NbMg2LaN4 [#62] by DFT-r2SCAN -> r2SCAN electronic dielectric constant 5.72
alpha-NaVO3 [C2/c] by DFT-r2SCAN -> r2SCAN electronic dielectric constant 3.17
Cu6NaKS4 [#166] by DFT-r2SCAN -> r2SCAN electronic dielectric constant 6.09
AlGaBiYO6 [#4] by DFT-r2SCAN -> r2SCAN electronic dielectric constant 4.87
AgCl [#194] by DFT-r2SCAN -> r2SCAN electronic dielectric constant 3.73; vs measured: AgCl (NaCl type, Fm-3m): electronic permittivity 4.01
WVNaO6 [#9] by DFT-r2SCAN -> r2SCAN electronic dielectric constant 4.58
Tl3VO4 [I-43m] by DFT-r2SCAN -> r2SCAN electronic dielectric constant 5.54
AlZn2PSe2 [#36] by DFT-r2SCAN -> r2SCAN electronic dielectric constant 6.63
TiSeO4 [#33] by DFT-r2SCAN -> r2SCAN electronic dielectric constant 5.24
Cu2S [#224] by DFT-r2SCAN -> r2SCAN electronic dielectric constant 6.96
MgCd2Te3 [Cc] by DFT-r2SCAN -> r2SCAN electronic dielectric constant 6.44
baddeleyite-type NbON [#14] by DFT-r2SCAN -> r2SCAN electronic dielectric constant 9.41
In7AlAs8 [F-43m] by DFT-r2SCAN -> r2SCAN electronic dielectric constant 11.97
tetragonal scheelite VBiO4 [#88] by DFT-r2SCAN -> r2SCAN electronic dielectric constant 6.46
VO2F [P21/c] by DFT-r2SCAN -> r2SCAN electronic dielectric constant 4.04
NbBiO4 [#13] by DFT-r2SCAN -> r2SCAN electronic dielectric constant 6.32
SbTeI [C2/m] by DFT-r2SCAN -> r2SCAN electronic dielectric constant 10.86
In4LaCsI8 [#82] by DFT-r2SCAN -> r2SCAN electronic dielectric constant 5.66
Sc2Ba2O5 [#123] by DFT-r2SCAN -> r2SCAN electronic dielectric constant 4.14
AlGaO3 [#148] by DFT-r2SCAN -> r2SCAN electronic dielectric constant 3.50
GaInCu2O4 [#164] by DFT-r2SCAN -> r2SCAN electronic dielectric constant 5.22
Bi2O3 [#15] by DFT-r2SCAN -> r2SCAN electronic dielectric constant 5.59
ferroelectric NbLiO3 [#161] by DFT-r2SCAN -> r2SCAN electronic dielectric constant 4.90; vs measured: electronic permittivity 4.5 (single crystal, at 1060 nm, square of refractive index at 1.06 um)
CuLuO2 [#166] by DFT-r2SCAN -> r2SCAN electronic dielectric constant 4.80